Calculated properties

compound	symmetry	system	theory	remark	result
ferroelectric LN	R3c, #161	Co on the Li site (CoLi), 1/8 substitution	PBEsol	-	total spin moment per cell 2 μB; maximum local spin moment 1.992 μB
Co3Pd(100) surface	Imm2, #44	3.9 Å thick film	LDA	-	theoretical energy gap 0.00 eV
CaZrO3	P3m1	Hf substituting for Zr, under +2% of biaxial strain in the (0001) plane (on the ordered crystal's own axes), 1 in 6	HSE06@PBE	-	theoretical widest band gap in the vicinity of the Fermi level 5.474 eV; theoretical HOMO-LUMO energy gap ΔE_HL 5.474 eV
Al3Ga2AsSb4	Cm	-	PBEsol	-	theoretical energy gap 0.53 eV
theta-aluminum oxide	C2/m, #12	neutral O self-interstitial (O(i)), 30-atom cell, O-rich growth conditions	PBEsol	-	ΔE_f 2.03 eV
Zn3SeTe2	I-4m2, #119	neutral Te-site vacancy (VTe), 30-atom supercell, referenced to the pure elements	r²SCAN+rVV10	-	ΔE_f 3.30 eV
HfVO4(010) surface	Pc, #7	14.8 Å thick film	PW91	-	maximum local spin moment 1.046 μB
Ba4TiSn3O12	Im-3m, #229	-	rigid-ion Morse (force field)	doubtful	excess enthalpy over a mechanical mixture of R3m BaTiO3 and R3m BaSnO3 -0.753 meV/atom
LiNb2O5(010) surface	Pmmn, #59	6.1 Å thick film	PBE	doubtful: it includes the strain energy of another functional's geometry	surface energy 0.65 J m⁻²
ZrTa2Ga9	C2/m	(100) surface, 20.7 Å film	LDA	-	DOS near E_F (about ±0.2 eV) 0.345 states/eV per atom
2H-aluminium phosphide	-	-	LDA	-	unit-cell edge length a 3.837 Å; cell length c 6.303 Å
ordered CsI0.5Br0.5	P4/mmm, #123	-	PBE	-	relative permittivity ε_r (electronic contribution, averaged over directions) 3.053; isotropically averaged refractive index n(λ → ∞) 1.747; n_e − n_o 0.006